Q: What does RPBE give for a (001)-oriented surface of Se1 Sn1 Th1 [P4/nmm]?
A: The adsorption energy of OH by RPBE is -1.02 eV.